DFT results

According to hybrid DFT (HSE06), Zr2TiWS8 (#12) has an average volume per atom of 21.1 A^3/atom.
According to DFT-PBEsol, AlIn2Sc3N6 (#164) has a static k value of 38.7.
According to SevenNet-l3i5 (machine-learned potential), Cu3Ti-type SnCu3 ((001) plane strained biaxially by +1.6%, remaining dimensions unchanged) (remark: without LO-TO splitting) has an ω_max(Γ) of 192 1/cm.
According to DFT-PBEsol, Zn3AuMg2 (#166) has an average volume per atom of 16.4 A^3/atom.
According to hybrid DFT (HSE06), Ga5P2As2Sb (#160) (ε_biax = +0.5% in the (10-10) plane) has an average volume per atom of 23.2 A^3/atom.
At the HSE06+BSE level, KRb3Cl4F4 (Amm2) shows a binding energy of the first direct exciton of 3.238 eV and a first bright exciton energy EX of 3.871 eV.
According to DFT-PBEsol, BiSnInPd3 (#146) (at the lattice parameters of Au3InSnBi) has a D(E) averaged from about 0.2 eV below to about 0.2 eV above EF of 0.418 states/eV per atom.
At the optPBE-vdW level, ordered Cd0.5Zn0.5Te (#156) shows an average volume per atom of 33.2 A^3/atom.
According to r2SCAN0, Li2CsTeBr (#107) (at the lattice parameters of CsLi2TeCl) has a calculated lowest direct bandgap of 4.544 eV.
At the DFT (LDA) level, VNbIn2O8 (#3) shows a CBM effective mass of 2.13 m0.
At the N12 level, ScInS2 (P63/mmc) (-1.5% biaxial strain in the (0001) plane) shows a frequency of the lowest Γ-point optical mode (negative values denote imaginary frequencies) of 19.00 1/cm.
At the optB88-vdW level, LaHI2 (#160) shows an average volume per atom of 30.5 A^3/atom.
At the DFT-PBEsol level, trititanium tetranitride (#12) shows an average volume per atom of 10.4 A^3/atom.
At the optPBE-vdW level, Mo2TiSi2C5 (#160) shows a D(E) averaged from about 0.2 eV below to about 0.2 eV above EF of 0.438 states/eV per atom.
According to hybrid DFT (HSE06), SnNbTiHf (#99) has a calculated band gap of 0.00 eV.
According to hybrid DFT (HSE06), PbHg3TeSe3 (Cm) has a calculated band gap of 1.49 eV.